{"compound": "clean strained Si(001)-(2×1), ε∥ = +3.0%", "system": "reaction Te (adatom) + Si (top layer) → Te (top layer) + Si (adatom) (incorporation of an adatom), 2.51 nm² cell", "method": "RPBE//r2SCAN+rVV10", "remark": "not checked against measurements; includes a rearrangement of the surface", "E_incorp (negative if energetically favourable) [eV]": 0.57}
{"compound": "bare GaP(110) surface", "system": "reaction Al (adatom) + Ga (top layer) → Al (top layer) + Ga (adatom) (incorporation of an adatom), 1.25 nm² cell", "method": "r2SCAN+rVV10", "remark": "not checked against measurements", "E_incorp (negative if energetically favourable) [eV]": -0.65}
{"compound": "clean strained Si(001)-(2×1), ε∥ = +3.0%", "system": "reaction Bi (adatom) + Si (top layer) → Bi (top layer) + Si (adatom) (incorporation of an adatom), 2.51 nm² cell", "method": "HSE06-D3(BJ)//r2SCAN+rVV10", "remark": "not checked against measurements; a bare dimer is flat rather than buckled in some state; on this stretched face a flat dimer may be lower", "E_incorp (negative if energetically favourable) [eV]": -0.18}
{"compound": "bare GaAs(110) surface", "system": "reaction Sb (adatom) + As (top layer) → Sb (top layer) + As (adatom) (incorporation of an adatom), 1.35 nm² cell", "method": "r2SCAN+rVV10", "remark": "not checked against measurements", "E_incorp (negative if energetically favourable) [eV]": 0.44}